Calculated properties

oxygen vacancy in TiN(001)/a-ZrO2/TiN(001) stack with 5.2 extra O atoms per nm², 7.3 Å from the electrode's outer plane at interface 2, in the amorphous ZrO2, at a site bonded to 3 Zr, 8.6×10¹³ per cm² by DFT-r2SCAN (remark: one site in one model; the defect moves or rebonds away from this site; includes another atom's leaving its site; only metastable here) -> defect charge state q at the Fermi level of the electrode 2 e, ΔN_Bader of the electrode due to the defect (positive for electrons gained) 0.69, shortest distance across the vacancy, Zr-Zr 3.61 Å
amorphous multicomponent oxide with In, Ga and Zn cations in a mole ratio of 4:2:3, In atom (bonded to 5 O; to 6 O without the defect; 3.88 Å from the defect) at an O vacancy holding one H (charge +1; as H on metal; the missing O was bonded to 1 In, 1 Ga and 1 Zn; nearest metals Ga at 2.0 Å, Zn at 2.0 Å, In at 2.2 Å, In at 3.2 Å and In at 3.3 Å) by DFT-r2SCAN (remark: not checked against measurements; a learned potential made the glass; includes a lasting rearrangement of the glass; without the cell's charged background, about 0.2 eV higher per unit of positive charge; with the core hole its sign may differ) -> initial-state In 1s core-level binding energy shift relative to the In average in the defect-free film -0.19 eV, initial-state In 1s core-level shift (CLS) from the same atom's binding energy in the pristine structure -0.20 eV
interstitial Al in a-SiOₓ with stoichiometry parameter x = 1.5, charge +2, mean over cells' lowest sites by DFT-r2SCAN (remark: the glass is a bond-switching model; charge or spin leaves the guest in some cells) -> N↑ − N↓ 1 μ_B
Si dangling bond backed by two C and one N near the nitrided SiO₂/4H-SiC(112̄0) interface, 0.6 Å into the 4H-SiC from interface 1, total charge 0, reaction: Si-F + H2O → Si-OH + HF by HISS (remark: one path at one site in one model; an end point may not be fully relaxed; more than one step, with one saddle converged; not checked against measurements) -> energy of the transition state with respect to a lone neutral passivated site and a free H2O molecule 1.73 eV
Si2H6 on unpassivated, bare Co(0001), coverage 1.19 per nm², intact by r2SCAN+rVV10 (remark: partly dissociated, with a bond stretched by over 18%; at best metastable, as a reacted form is lower in r2SCAN+rVV10) -> shortest bond from adsorbate Si to surface Co 2.23 Å, shortest bond from adsorbate H to surface Co 1.60 Å, largest Si-Si bond length change upon adsorption 0.590 Å, maximum change in Si–H bond length upon adsorption 0.263 Å
β-Ga2O3 (C2/m), W on Ga's site, on the Ga site with 6 O neighbours at a mean 2.00 Å, net spin 1 μB at charge +2 and 2 μB at charge +1 by DFT-HSE06 -> total mass-weighted distortion ΔQ (+2/+1) 1.72 amu^½ Å, maximum ionic displacement between the +2 and +1 charge states 0.12 Å
tetragonal HfO2, H_O by DFT-r2SCAN -> distance between H and its nearest neighbor O in the +3 charge state 0.98 Å, H off-site displacement, q = +3 2.01 Å
wurtzite AlN co-doped with Li (8.33% of cation sites) and Si (16.7% of cation sites), stress-free, one quasi-random Al36Si8Li4N48 cell by DFT (LDA) (remark: the same calculation in r2SCAN+rVV10 missed its lab check) -> electromechanical coupling factor kt² 7.2 %
reaction Si(CH3)3(N(C(CH3)(NCH3))(CH3))* → Si(CH3)2(N(C(CH3)(NCH3))(CH3))* + CH3* on Ru(0001) by harmonic transition-state theory on RPBE//rev-vdW-DF2 -> log10 of the backward rate constant in site⁻¹ s⁻¹ at 300 °C and unit coverages -3.7, log10 of the reactive sticking probability at 300 °C -22.0
reactant-complex minimum on the gas-phase potential energy surface for MoOF4 + cyclo[OSiH2OSiH2OSiH2OSiH2] → MoO(OSiH2OSiH2OSiH2OSiH2F)F3, singlet; second reactant: a molecular model of a siloxane ring of four Si; surface modeled: silica by PBE0-D3(BJ)//ωB97X-D3(BJ) (remark: not checked against measurements) -> relative enthalpy at 298 K (vs. separated reactants) -48.2 kJ/mol
H–O bond scission of OH* to H* + O* over Ir(111) by RPBE//rev-vdW-DF2 (remark: not checked against measurements) -> reaction energy with each species adsorbed separately -0.20 eV
gaseous SeH(NMe2), name: (dimethylamido)hydridoselenium by B2GP-PLYP-D3(BJ)//ωB97X-D3(BJ) (remark: not checked against measurements) -> vertical ionisation energy (VIE) 8.97 eV, adiabatic IE 7.65 eV, adiabatic electron affinity (anion is a weakly bound complex of fragments) 0.40 eV, vertical detachment energy (VDE) of the anion as a loosely bound fragment complex 2.45 eV